DFT results

crystal; symmetry; system; method; result
tetragonal Sr2Au4ZnAl3; P-4m2; -; r²SCAN; "a 4.554 Å; c 10.27 Å"
rhombohedral Sb2Se2Te; R3m; Na(Sb) center (next to 6 Se), 1 of 14 replaced; r2SCAN+rVV10; "a 4.093 Å; c 29.57 Å; avg. dopant–NN distance (6 neighbors) 2.974 Å; volume change per atom -1.170 %"